First-principles data

According to r2SCAN with semicore states, a Ga atom (bonded to 4 O at 1.84 to 1.92 Å) in amorphous InGaZnO4 (defect-free, quenched sample 8) (remark: such values missed their lab check; a learned potential made the glass) has a ⁷¹Ga quadrupolar coupling constant C_Q of 22.1 MHz.